First-principles data

compound	case	theory	remark	isotropic ²⁹Si hyperfine coupling a [MHz]	axial ²⁹Si hyperfine coupling b (A∥ = a + 2b) [MHz]
4H-SiC	Ti-As pair (Ti(Si)–As(Si)), 4H polytype, charge 0, spin 1/2, on the hexagonal site of Si and the quasi-cubic site of Si, about Cs symmetry, nucleus: Si with 4 C at 1.83 to 1.90 Å, 3.11 Å from the atom with the most spin, mean of 2 alike	PBEsol on HSE06 geometries	rough, as it's sensitive to the k-mesh; the isotropic part lacks core polarization	-34.6	-1.17